We ran DFT (r2SCAN) on KCuMnS2 in #67 and found that its mean electron effective mass is 1.40 m_e.
We ran DFT (r2SCAN) on Li2UPd5 in I4/mmm and found that its net magnetic moment is 0.00 μB/atom.
We ran DFT (r2SCAN) on La6NiIr2 in #14 and found that its computed band gap is 0.00 eV.
When C12H16Cl2CuN4O8 in #2 is calculated with r²SCAN+rVV10, the quadrupole coupling size (Cl) is 1.02 MHz and the highest NQR line (Cl) is 0.546 MHz.
We ran DFT (r2SCAN) on TlRuTeO6 in #149 and found that its hole mass (in the ab plane) is 3.1 m_e and its hole mass (along c) is 1.2 m_e.
When Ti4Mo3Rh in #47 is calculated with DFT (r2SCAN), the shear modulus is 40.1 GPa, the Young's modulus is 112 GPa, the Poisson ratio is 0.40, the density is 7.86 g/cm³, the hydrostatic bulk modulus is 188 GPa and the universal anisotropy index is 0.94.
When FeAu3O6 in #12 is calculated with r²SCAN+U, the net magnetic moment is 0.00 μB/atom.
When TiV4Al5 in #123 is calculated with DFT (r2SCAN), the log moment slope with log volume is 4.21 and the hydrostatic bulk modulus is 114 GPa.
We ran DFT (r2SCAN) on ordered Ba0.375Sr0.125Ca0.5 in #31 and found that its net magnetic moment is 0.01 μB/atom.
When CaBi2IrO8 in #65 is calculated with DFT (r2SCAN), the computed band gap with spin-orbit coupling is 0.00 eV.
When FrRb2Ag3P2 in #166 is calculated with r²SCAN+rVV10, the electron mass (in the ab plane) is 0.30 m_e and the electron mass (along c) is 0.47 m_e.
When Sr2Mg4InSn3 in P-4m2 is calculated with DFT (r2SCAN), the mean interband ε2 from 800 to 2500 nm is 11.